DFT results

r²SCAN run on Th2Cu [I4/mcm] finished: lattice constant a = 7.316 Å, lattice constant c = 5.710 Å, density = 11.47 g/cm³, mean distance to the nearest neighbour = 3.015 Å; vs observed: a = 7.28 Å (CuAl2 type (C16), X-ray powder diffraction)
optB88-vdW run on body-centered cubic Ru finished: density of states within about 0.2 eV of the Fermi level = 2.090 states/eV per atom, mean Fermi velocity = 3.533 10⁵ m/s
PBE run on Ca2Ni2Zn [C2/c] finished: formation energy = -0.25 eV/atom
MACE-MPA-0 (machine-learned potential) run on Co2Ag3Cu11 [P3m1] (remark: without LO-TO splitting) finished: highest zone-center phonon frequency = 234 cm-1